DFT results

Task: estimate the HSE06+D3(BJ) result for a neutral Nb-on-V antisite in VNbO4 (space group P-6m2) (24-atom cell, from the pure elements) (remark: doubtful: it includes the strain energy of another functional's geometry).
Answer: E$_{form}$ -1.44 eV

Task: estimate the r2SCAN+SOC result for a neutral Sn antisite on the Rh site in Ba1 Ir1 Rh1 Sn2 (space group P4/nmm, #129) (relative to the pure elements, supercell of 30 atoms) (remark: doubtful: it includes the strain energy of another functional's geometry).
Answer: E$_{form}$ 1.12 eV

Task: estimate the LAK result for a neutral Zr antisite on the Sb site (next to 3 Ti and 3 Zr) in P2 Sb2 Ti3 Zr1 (space group P3m1, #156) (relative to the pure elements, supercell of 32 atoms) (remark: doubtful: it includes the strain energy of another functional's geometry).
Answer: E$_{form}$ 3.60 eV

Q: What does r2SCAN meta-GGA give for a neutral vacancy on the O sublattice (next to 3 Si) in Ge1 O4 Si1 (space group Pmmm, #47) (relative to the pure elements, supercell of 48 atoms)?
A: The E$_{form}$ is 6.88 eV.

Task: estimate the HSE06 hybrid DFT result for a neutral vacancy on the Fe sublattice in Ba3 Bi1 Fe2 O9 (space group P-3m1, #164) (relative to the pure elements, supercell of 30 atoms) (remark: doubtful: it includes the strain energy of another functional's geometry).
Answer: E$_{form}$ 7.75 eV

Task: estimate the r2SCAN+D4 result for neutral N at an interstitial site in Cu5 Mg1 (space group R32, #155) (24-atom supercell, Mg-rich conditions) (remark: doubtful: it includes the strain energy of another functional's geometry).
Answer: E$_{form}$ 0.92 eV

Task: estimate the MACE-MPA-0 (machine-learned potential) result for a neutral C vacancy (next to 6 Nb) in Ti2WNb2C5 (space group R3m) (40-atom cell, from the pure elements).
Answer: E$_{form}$ 0.10 eV

Q: What does DFT (PBEsol) give for a neutral B antisite on the Ir site in B1 Ba2 Ge2 Ir2 (space group C2/m, #12) (relative to the pure elements, supercell of 28 atoms)?
A: The E$_{form}$ is 2.10 eV.